First-principles data

We ran HSE06, on the structure from r2SCANh on HgZn₃O₄ in Pmn2₁, No. 31 and found that its ion-clamped dielectric constant from the HSE06 hybrid functional is 4.66. When pyrochlore La₂Sn₂O₇ is calculated with HSE06, on the structure from r2SCAN, the ion-clamped dielectric constant from the HSE06 hybrid functional is 3.98.